DFT results

wurtzite gallium nitride, zinc on the gallium site next to the fluorine interstitial, charge -1, spin 1/2, about Cs symmetry, nucleus: F with 1 Zn at 1.96 Å, 1 N at 2.19 Å and 2 Ga at 2.20 Å, part of the defect, 2.19 Å from the atom with the most spin
functional: DD-PBE0 on HSE06 geometries
isotropic part of the fluorine-19 hyperfine coupling: 246 MHz
anisotropic ¹⁹F hyperfine constant b (A∥ = a + 2b): 145 MHz
spin-up minus spin-down electron count in the atom's Voronoi cell: 0.072 electrons

monoclinic zirconia (space group P2_1/c), niobium on the zirconium site next to the fluorine interstitial, charge -2, spin 1, about C1 symmetry, nucleus: F with 3 Zr at 2.20 to 2.40 Å and 5 O at 2.30 to 2.53 Å, part of the defect, 3.28 Å from the atom with the most spin
functional: r²SCAN on HSE06 geometries
remark: in a test radical the isotropic part was over 25% off the all-electron value
isotropic part of the fluorine-19 hyperfine coupling: 2.65 MHz
anisotropic ¹⁹F hyperfine constant b (A∥ = a + 2b): 2.80 MHz